Simulation summary

Calculations on a free-standing (001) film of 6 cation layers cut from polar orthorhombic (Pca21) ZrO2 (polar axis c, with 1 NH3 taken up on each face per 27 Å² cell, faces named by its polarization as cut) with one-shot HSE06 on r2SCAN+rVV10 orbitals and geometries (remark: not checked against measurements; the film left that phase as it relaxed, and what it became depends on the search; rough, as the bare film leaves this phase) yield an E<sub>ads</sub> per NH<sub>3</sub> on the clean slab (negative if exothermic) of -0.847 eV. With HSE06//r2SCAN+rVV10, we obtain for Ge(111), with one H on each top Ge atom, after adsorbing 3.2 H per nm² (1.25 nm² cell) (remark: a rebuilt layer, which a real surface needn't reach; r2SCAN+rVV10 missed its lab check on level shifts) a vacuum level offset between the modified and unmodified surfaces (modified minus unmodified), referenced to the bulk-like region of the slab of -0.01 eV. Calculations on a short-circuited metal-ferroelectric-metal capacitor with (001)-oriented Pca21 Hf<sub>0.5</sub>Zr<sub>0.5</sub>O<sub>2</sub> and TiC(110) electrodes (8 cation planes thick, ordered alloy, rock-salt TiC strained to fit the film, single domain, polarization counted from cubic fluorite, at the interface that the polarization points toward) with r2SCAN+rVV10 (remark: not checked against measurements; an electrode reconstructed; an interface reacted; the film reconstructed here) yield a vertical distance between the outermost film cations and the electrode's surface plane of 2.00 Å, a rumpling of the electrode's first atomic plane of 1.37 Å, an electrode Bader charge (half nearest the interface) of 0.28 e/nm², an average net Bader charge of the outermost O in the film of -1.33 e and a z(outermost O) − z(outermost cations) in the film (z pointing outward) of 2.14 Å. Calculations on the band of the C-C stretch of CH3 bonded to C (mixed with the N-C stretch of CH3 bonded to N; the higher in wavenumber of 2 such; 2 modes per cell) at the reacting site after the step N-H* + Hf(NEtMe)4 → N-Hf(NEtMe)3* + HNEtMe on α-cristobalite SiO2(101) with 4.9 NH2 per nm² (1.6 nm² cell) with r2SCAN+rVV10 (remark: one of several forms of this termination; the product may have lower forms) yield an avg. bond length (stretching bonds) of 1.521 Å, a bond-projected interatomic force constant in Cartesian coordinates of 18.4 eV/Å² and a contribution of the assigned motion to the band of 35 %. With rev-vdW-DF2, we obtain for the decomposition of NiCl* to Ni* and Cl* on the (111) surface of NiSi<sub>2</sub>, Si-terminated and precovered with 15.6 Ni per nm² (1.15 nm² surface supercell) (remark: this method missed its lab check on clean surfaces' barriers; the saddle has no imaginary mode on a rigid slab; the clean surface was searched harder than the layer) a change in apparent activation energy relative to the clean surface, both measured from the gas phase of 0.10 eV. Calculations on the reaction 1/2 F2(g) → F(surface) on F-adsorbed Ru(10-10) (θ = 2.2 F/nm², initially adsorbate-free surface) (surface unit cell of 0.92 nm²) with RPBE//r2SCAN+rVV10 (remark: r2SCAN+rVV10 missed its lab check; not fully relaxed; r2SCAN+rVV10's magnetism here may be an artefact) yield a mean energy change of the reaction on going from zero to this coverage of -3.08 eV and a mean differential reaction energy over the coverage step from 1.1 per nm² to this coverage of -3.08 eV. With RPBE//rev-vdW-DF2, we obtain for the reaction Ni(CH2CHCH2)(Cp)* → Ni(CH2CHCH)(Cp)* + H* on Al/Ni-terminated NiAl(110) precovered with 12.8 Al per nm² (0.94 nm² surface supercell) (remark: the surface itself rearranges) an activation barrier relative to the adsorbed reactant of 1.01 eV and an apparent activation energy relative to the gas-phase reactant of 0.41 eV. With r2SCAN+rVV10, we obtain for β-Si3N4(10-10) with 4.5 NH2 and 4.5 NH per nm², after replacing 1.5 NH2 per nm² by Br (1.32 nm² cell) a mean QTAIM (Bader) atomic charge of added Br bonded to 1 Si of -0.75 e and an average Br–Si bond length of added Br bonded to 1 Si of 2.292 Å. With DFT-r2SCAN, we obtain for an O atom (of a hydroxyl; neighbours Ga at 1.87 Å (which has 4 O), Zn at 2.00 Å (4 O); H at 1.001 Å; 1.0 Å from the defect) at interstitial H (charge -1; as a hydroxyl; nearest metals Ga at 2.5 Å, Zn at 2.5 Å, In at 3.0 Å, In at 3.0 Å and Ga at 3.0 Å) in amorphous multicomponent oxide with In, Ga and Zn cations in a mole ratio of 1:3:6 (remark: such values missed their lab check; a learned potential made the glass; it may ionize in a larger cell; metals trap two of the electrons, and in HSE06 such forms are almost never as stable as charge +1; the sign means little, as η is near 1) a ¹⁷O quadrupolar coupling constant C_Q of -4.97 MHz and an EFG tensor asymmetry of 0.98. Calculations on C on Si's site next to N on C's site in 3C-SiC [F-43m] (3C polytype, charge 0, C3v symmetry, atom: the defect's C, with 3 C as neighbours) with DFT-r2SCAN yield an Einstein frequency along the stiffest axis (all other atoms fixed) of 784 1/cm, an Einstein wavenumber along the intermediate principal axis (all other atoms fixed) of 781 1/cm and a lowest principal Einstein frequency of the atom with the rest of the lattice held fixed of 491 1/cm. Calculations on a Ga atom (bonded to 4 O; 3.46 Å from the defect) at an O vacancy (charge +2; the missing O was bonded to 2 Ga and 2 Zn; nearest metals Ga at 1.8 Å, Ga at 2.0 Å, Zn at 2.1 Å, Zn at 2.6 Å and Zn at 3.4 Å) in amorphous ternary oxide containing gallium and zinc in a mole ratio of 1 to 1 with HSE06 on r2SCAN geometries (remark: such values missed their lab check; a learned potential made the glass) yield a ⁷¹Ga NMR quadrupolar coupling parameter C_Q of 9.7 MHz. Calculations on a 4-atom niobium cluster supported on clean CoSi<sub>2</sub>(111) with Si-Co-Si trilayer termination (lowest-lying isomer found, unreacted with the support) with RPBE (remark: the same calculation in r2SCAN+rVV10 missed its lab check; rests on an intact structure that is metastable against reacting with the surface; the flat form isn't level) yield an island binding energy per atom with respect to well-separated adatoms (> 0 if bound) of -0.84 eV, an E/atom above the bulk metal of 0.39 eV, an energy released per atom on forming the adsorbed cluster from free gas-phase atoms (positive if exothermic) of 6.00 eV and a splitting energy into 2-atom + 2-atom adsorbed clusters of 0.82 eV. With r2SCAN ΔSCF on r2SCAN+rVV10 geometries, we obtain for a C atom (bonded to H and 2 O) of intact adsorbed HCOOH on anatase TiO<sub>2</sub>(101) fluorinated to 5.2 terminal and 5.2 bridging F per nm² (surface coverage 0.86 nm⁻²) (remark: not checked against measurements; less sure, as electrons probably drifted into a level that the hole pulls down) a C 1s CLS (ref. C bonded to H and 2 O in HCOOH gas) of 0.35 eV and a screening-induced part of the C 1s core-level shift relative to the C bonded to H and 2 O in free HCOOH molecules of -1.96 eV. Calculations on the C–P complex (C<sub>N</sub>–P<sub>Si</sub>) in disilicon dinitride oxide [Cmc2<sub>1</sub>] (charge +1, spin 1/2, about C1 symmetry, nucleus: Si with 1 O at 1.69 Å and 3 N at 1.71 Å, 4.29 Å from the atom with the most spin) with PBEsol on HSE06 geometries yield an integrated spin magnetization in the atom's Voronoi volume of 0.002 electrons. With r2SCAN+rVV10, we obtain for the band of the skeletal bend at S bonded to C and three O (mixed with the bend of OH bonded to two Hf; the higher in wavenumber of 2 such; 4 modes per cell) at the reacting site after the step OH* + MeSO3H → O3SMe* + H2O on hydroxyl-terminated monoclinic HfO<sub>2</sub>(-111) with 2.3 terminal and 2.3 bridged OH per nm² (1.3 nm² supercell) (remark: such values missed their lab check in r2SCAN+rVV10; the product may have lower forms) an intensity-weighted average harmonic wavenumber of 532 1/cm and a harmonic wavenumber ν̃ of the deuterated analogue (D instead of H) of 511 1/cm. Calculations on the reaction 7 AlH3(N(CH3)3)(g) + ZrCl4(g) → ZrAl3(s) + 4 AlH2Cl(g) + 7 N(CH3)3(g) + 13/2 H2(g) with optB88-vdW//rev-vdW-DF2 (remark: this method missed its lab check, putting depositions too far uphill) yield an electronic energy of reaction of 3.82 eV, a Gibbs reaction energy at 200 °C, all gases at 1 bar each of -2.66 eV, a Gibbs reaction energy at 300 °C, all gases at 1 bar each of -3.88 eV and a Gibbs reaction energy at 400 °C, all gases at 1 bar each of -5.11 eV.